According to LAK + Landauer transport, a symmetric Σ5 [001] tilt grain boundary on the (210) plane of CsCl-type RuAl containing S in place of Ru (number of solute atoms per unit GB area = 2.51 nm⁻²) (remark: the same calculation in r2SCAN missed its lab check on pure metals' clean boundaries; may not be converged) has an additional specific resistance due to the solute of 0.15 fΩ m², a resistance-area product of 2.10 fΩ m², a mean probability of electron backscattering at the interface of 73.6 % and a ballistic Landauer conductance per unit area of 0.3513 ×10¹⁵ S/m². According to r²SCAN, a C dangling bond (backed by three Si) near the interface of SiO2 on the polar faces of 4H-SiC (0.8 Å into the 4H-SiC from interface 2, the C face, (000-1), of 4H-SiC against SiO2, total charge 0, reaction: C-H + H2O → C-OH + H2) (remark: one path at one site in one model; not checked against measurements) has an initial-state energy E_IS referenced to the isolated neutral passivated dangling bond and H2O(g) of 0.96 eV, an energy of the transition state with respect to a lone neutral passivated site and a free H2O molecule of 5.05 eV and an E_FS relative to isolated neutral passivated site + H2O(g) of 3.25 eV. According to HSE06-D3//r2SCAN+rVV10, N adatom on clean GaN(10-10) (coverage 1.01 per nm², reacted: N2 (with N from the surface, unbound)) (remark: not checked against measurements; other products may be lower) has an adsorption energy of the reacted state relative to the gas-phase molecule (negative if exothermic) of -3.39 eV. At the r²SCAN level, H at an interstitial site in amorphous In-Ga-Zn oxide (In:Ga:Zn = 1:1:2 at. ratio) (-1 charge state, H–Zn and H–In bond lengths 1.53 and 1.97 Å, shortest H···O distance 2.52 Å) (remark: a learned potential made the glass; this method's wavenumbers just missed their lab check) shows a highest harmonic wavenumber of H of 2007 cm^-1 and a q_Bader(H) of -0.41 e. At the ωB97M-V/C-PCM//B3LYP-D4 with no outer waters and a literature proton hydration energy level, H⁺ release from aqueous [SrF(H2O)7]⁺ to form dissolved [SrF(OH)(H2O)6] (remark: the same calculation in ωB97M-V/SMD missed its lab check) shows an ionisation constant pKa at 25 °C of 17.1. At the r2SCAN+rVV10 level, nonstoichiometric perovskite SrTiO3 missing 1 Sr and 1 O per 8-formula-unit supercell (lowest in energy of the arrangements tried, relaxed to σ_ij = 0, Cm space group) (remark: not checked against measurements) shows a normalised weight w_O at the valence band edge of 0.99 and a Ti-projected weight of the conduction band edge of 0.94. At the r2SCAN+rVV10 level, H2 adsorbed on amorphous HfO2 with 6.7 OH per nm², carrying the product of O-H* + RuCp2 → O-Ru(C5H5)* + CpH (A = 1.19 nm² per cell) (remark: one patch of a glass that a learned potential made; the reference surface relaxed to a lower form) shows a d(H_ads–Ru_surf), shortest of 1.73 Å, a largest relative increase in intramolecular H–H bond length on adsorption of 17 % and a net Bader charge on the adsorbed molecule of -0.04 e. According to RPBE//r2SCAN+rVV10, the reaction MoO2Cl2 → MoO2Cl* + Cl* (dissociative adsorption) on clean monoclinic WO3(001) (A = 1.08 nm² per surface cell) (remark: r2SCAN+rVV10 missed its lab check on barriers) has an E_a (relative to the adsorbed state) of 0.91 eV, an E_TS − E(separated reactants) of 1.15 eV, a barrier for the reverse reaction of 0.09 eV and a max(E_j − E_i) over all states i and later states j of the reaction path of 1.15 eV. At the scalar-relativistic LDA level, the isolated neutral Ge–Ag diatomic system (lowest potential curve found, separated-atom asymptote set to zero) (remark: not checked against measurements) shows a pair interaction energy at an interatomic distance of 0.7 Å of 691.3 eV, a pair interaction energy at an interatomic distance of 0.8 Å of 424.7 eV, a pair interaction energy at an interatomic distance of 0.9 Å of 266.7 eV, a pair interaction energy at an interatomic distance of 1 Å of 166.5 eV, a pair interaction energy at an interatomic distance of 1.1 Å of 102.3 eV and a pair interaction energy at an interatomic distance of 1.2 Å of 62.88 eV. At the r2SCAN+rVV10//rev-vdW-DF2 level, the reaction of adsorbed cyclo[CCCH2CH2CCHCH2CH2] with adsorbed O to adsorbed cyclo[CCCH2CH2CCCH2CH2] and OH on Ir(211) (remark: the same calculation in rev-vdW-DF2 missed its lab check; a much lower path may exist) shows an activation barrier with respect to the separately adsorbed reactants of 2.17 eV. At the transition-state theory on r2SCAN+rVV10 level, the reaction Al-N + H2O → Al-OH + H-N of one molecule with one Al-N bond in amorphous Al3O3N (at one 1.82 Å bond picked as typical, with the attacked Al bonded to 2 O and 2 N, and the leaving N to 4 Al at angles of 106°, 115° and 127° to the bond) (remark: not checked against measurements; a learned potential made the glass; other bonds change too; may be several orders of magnitude too high; the search is unsure in glasses with a metal; the attacked bond doesn't fully break; no tunnelling or back reaction) shows a reaction rate per bond at 25 °C in equilibrium with a gas reservoir at 1 bar (log10 of the value in s⁻¹) of -25.7. According to HSE06 (partly with r2SCAN force constants) + T-matrix and Boltzmann transport, H on O's site in ZnInGaO4 (R3m) (ordered model, (1 Ga + 3 Zn)-coordinated O site, charge +1, no free-carrier scattering, 1e20 defects/cm³) (remark: the same calculation in r2SCAN missed its lab check on dopants that give free carriers; the defect's scattering is probably a little low; the real, disordered material conducts heat much less well) has an average phonon-defect scattering rate at 0.5 THz of 0.015 ns⁻¹, an average phonon-defect scattering rate at 1 THz of 0.24 ns⁻¹, an average phonon-defect scattering rate at 1.5 THz of 1.6 ns⁻¹, an average phonon-defect scattering rate at 2 THz of 12 ns⁻¹, an average phonon-defect scattering rate at 3 THz of 65 ns⁻¹ and an average phonon-defect scattering rate at 4 THz of 56 ns⁻¹. At the r²SCAN level, a Ga atom (neighbours O at 1.85, 1.88, 1.91, 1.97 and 2.02 Å; nearest metal Ga at 2.84 Å; 5.26 Å from the defect) at an O vacancy (charge +1; the missing O was bonded to 3 Ga; nearest metals Ga at 1.8 Å, Ga at 2.1 Å, Ga at 3.0 Å, Ga at 3.2 Å and Ga at 3.3 Å) in amorphous Ga2O3 (remark: a learned potential made the glass; this form is never the stable one in HSE06) shows a s-projected atomic spin population (PAW sphere) of 0.001 electrons, a n_p↑ − n_p↓ within the atomic PAW sphere of 0.002 electrons and a d component of the site-projected spin magnetisation (PAW sphere) of 0.001 electrons. At the CCSD(T)//ωB97X-D3(BJ) level, the gas-phase dissociative electron attachment e⁻ + Ni(EtCp) → Ni⁻ + EtCp (remark: not checked against measurements) shows a thermodynamic threshold (T = 0 K) of 2.03 eV. At the HSE06 on r2SCAN geometries level, an O atom (bonded to 2 In, 1 Ga and 1 Zn; to 3 In and 1 Zn without the defect; 1.79 Å from the defect) at interstitial H (charge -1; as a hydroxyl; nearest metals In at 2.4 Å, Zn at 2.5 Å, In at 2.5 Å, In at 2.8 Å and In at 2.9 Å) in amorphous InGaZnO_x (In/Ga/Zn molar ratio 4/1/1) (remark: such values missed their lab check; a learned potential made the glass; metals trap two of the electrons, and in HSE06 such forms are almost never as stable as charge +1; includes a lasting rearrangement of the glass) shows a C_Q(¹⁷O) of -1.61 MHz. According to optB88-vdW//rev-vdW-DF2, the loss of one H atom from adsorbed NHCH2CH2N to the Al/Ni-terminated NiAl(110) surface, leaving NCH2CH2N* and H* (remark: the same calculation in rev-vdW-DF2 missed its lab check) has an E_TS − E_IS, with the adsorbed reactant as initial state of 1.06 eV.